Simulation summary

compound & method & remark & ΔH^‡(298 K), single step [kJ/mol] \\
\hline
gas-phase reaction B(iBu)3 → BH(iBu)2 + Me2C=CH2 & CCSD(T)//ωB97M-V & the same calculation in ωB97M-V missed its lab check & 115.9 \\